Computed values

formula & symmetry & method & lowest Γ-point optical vibrational wavenumber [cm-1] & frequency of the highest optical mode at q = 0 neglecting LO–TO splitting [cm-1] & ν(Ca) for oscillation in unison with its own images [cm-1] \\
\hline
tetragonal Al5Ca3Sc4 & P4/mmm & PBEsol & 59 & 281 & 119 \\